Calculated properties

compound & space group & functional & result \\
\hline
Yb$_{2}$SnGe$_{2}$ & P4/mbm & r2SCAN meta-GGA & average QTAIM atomic volume of Yb 17.1 Å^3; average QTAIM atomic volume of Sn 30.0 Å^3; average QTAIM atomic volume of Ge 25.9 Å^3 \\
La$_{2}$GeP & Cmcm & r2SCAN+rVV10 & average QTAIM atomic volume of La 24.0 Å^3; average QTAIM atomic volume of Ge 28.9 Å^3; average QTAIM atomic volume of P 32.9 Å^3 \\